Compound; Space group; Case; Method; Result
BaAuAl2; Cmcm; -; PBEsol + SOC; "superconducting Tc for a Coulomb pseudopotential of 0.10 0.43 K; superconducting Tc for a Coulomb pseudopotential of 0.16 0.00 K"
NbO2; P2_1/c; -; r2SCAN; maximum polar LO phonon wavenumber 743 cm⁻¹
α-Nd2S3; -; at T = 300 K; r2SCAN; "50% thermal conductivity accumulation frequency 49 cm⁻¹; 90% thermal conductivity accumulation frequency 125 cm⁻¹"
CdSe8Zn7; F-43m; n-type carriers; HSE06 + SOC; "Seebeck coefficient (1e+18 cm⁻³ doping, 300 K) -239 μV/K; Seebeck coefficient (1e+19 cm⁻³ doping, 300 K) -85 μV/K; Seebeck coefficient (1e+20 cm⁻³ doping, 300 K) -22 μV/K"